First-principles data

NaBO₂ in P2₁/c
functional: r²SCAN
magnetic moment: 0.00 μB per atom

In₂HfBr₆ in Fm3̄m
functional: r2SCAN+rVV10
magnetic moment: 0.00 μB per atom